DFT results

CrTiTe4 (P2/m)
functional: r²SCAN+rVV10
maximum spin moment within an atomic sphere: 2.98 Bohr magnetons

IrAsS4 (C2/m)
functional: r²SCAN+rVV10
E_form: -0.4 eV/atom

Cu2PbRb3F9 (P-3m1)
functional: r2SCAN
Cu local moment: 0.74 Bohr magnetons

AgPdLa3 (C2/m)
functional: r2SCAN
Ag 4d orbital occupancy per atom: 9.7
mean energy of the filled silver 4d states measured from the Fermi level: -5.28 eV

GaCo3Sc4 (P4/mmm)
functional: r2SCAN
volume: 17 A^3/atom

IrPdAg2F8 (P-1)
functional: r2SCAN
formation energy relative to the convex hull: 25 meV atom⁻¹
cohesive energy (E_coh): 3.44 eV/atom
mass density: 6.26 g/cm³
formation energy per atom including spin-orbit coupling: -1.458 eV/atom

GdNaSiS4 (P2_1)
functional: r2SCAN
first-neighbor distance r(Si–S): 2.09 Å
first-neighbor distance r(Gd–S): 2.77 Å
first-neighbor distance r(Na–S): 2.90 Å

Sr2YNpO6 (P21/c)
functional: r2SCAN
E_form: -3.5 eV/atom